formula & space group & functional & result \\
\hline
monoclinic PtGeS$_4$ & No. 10 & r2SCAN+rVV10 & average atomic basin volume of platinum from Bader analysis 15.4 Å^3; average atomic basin volume of germanium from Bader analysis 10.8 Å^3; average atomic basin volume of sulfur from Bader analysis 22.6 Å^3 \\
tetragonal Zr$_5$Si$_2$Sb & No. 140 & r²SCAN & real part of the dielectric constant at a wavelength of 633 nm 5.1; absorptive part ε$_2$ of the complex permittivity for 633 nm light 15 \\
monoclinic Na$_2$CaPuCl$_8$ & No. 10 & r2SCAN+U & average atomic basin volume of sodium from Bader analysis 9.6 Å^3; average atomic basin volume of calcium from Bader analysis 13.6 Å^3; average atomic basin volume of plutonium from Bader analysis 18.1 Å^3; average atomic basin volume of chlorine from Bader analysis 35.6 Å^3 \\
CDO-type zeolite SiO$_2$ & No. 63 & r²SCAN & mean Bader effective charge Q$_B$ of Si 3.37 e; mean Bader effective charge Q$_B$ of O -1.69 e \\
arsenopyrite-type FeSbS & - & r²SCAN & n-type DOS effective mass 7.7 m0; N$_c$ at 300 K 5.4e+20 per cm³; splitting between the lowest and second-lowest conduction bands 0.00 eV; valence-band hole effective mass 2.0 m0; m$_{dh}$* 4.1 m0; valence band effective density of states N$_v$ at 300 K 2.1e+20 per cm³ \\
tetragonal Gd$_2$W$_2$O$_7$ & No. 88 & r2SCAN+U & n-type DOS effective mass 1.0 m0; N$_c$ at 300 K 2.6e+19 per cm³; separation between the lowest conduction band and the next one of the same spin 0.42 eV; spin splitting between the conduction band edges 0.97 eV; valence-band hole effective mass 1.9 m0; m$_{dh}$* 3.7 m0 \\
hexagonal Nb$_4$SiC$_2$As & No. 187 & r²SCAN & volume per atom 14.2 A^3/atom \\
orthorhombic Ba$_2$SrO$_3$ & No. 71 & r²SCAN & distance to the convex hull 21 meV atom⁻¹; cohesive energy (E$_{coh}$) 5.21 eV per atom; theoretical density 5.71 g/cm^3 \\
tetragonal Hf$_3$RhIr$_2$ & No. 123 & r²SCAN & volume per atom 17.3 A^3/atom \\
monoclinic Y$_3$Au$_4$Si$_2$ & No. 12 & r²SCAN & volume-specific absorption cross-section σ$_{abs}$/V of a small sphere in H₂O (400–700 nm) 24 μm²/μm³; volume-specific absorption cross-section σ$_{abs}$/V of a small sphere in H₂O (700–1350 nm) 4.8 μm²/μm³ \\
YScCF2 & P3m1 & r²SCAN & average atomic basin volume of yttrium from Bader analysis 13.0 Å^3; average atomic basin volume of scandium from Bader analysis 9.7 Å^3; average atomic basin volume of carbon from Bader analysis 18.8 Å^3; average atomic basin volume of fluorine from Bader analysis 12.6 Å^3 \\
rhombohedral SmCoH$_6$ & No. 166 & r²SCAN & VB1–VB2 splitting 0.00 eV \\